{"compound": "Ba-alloyed RP Sr4Ti3O10 (1 Sr → Ba per 2 f.u.)", "system": "stress-free, space group Amm2", "method": "DFT (PBEsol)", "remark": "not checked against measurements", "frequency of the lowest optical mode at Γ in the 34-atom cell without LO-TO splitting [1/cm]": 27, "highest Γ-point optical phonon frequency (34-atom cell, without LO-TO splitting) [1/cm]": 807}